Mo(110)-(2×1) with 0.5 ML of O in threefold hollow sites, surface O atom (bonded to 3 Mo, and to W of the adsorbate; level with the adsorbate-free surface's top heavy atom; one of 2 alike) beside reacted WCl5 (split into Cl4W (on Mo and O) and Cl (on Mo)), surface concentration Γ = 0.89 nm⁻² by r²SCAN+rVV10 (remark: other products may be lower) → shortest O–Mo bond length 2.05 Å, maximum O–Mo bond length 2.11 Å, surface–adsorbate O–W bond length 2.11 Å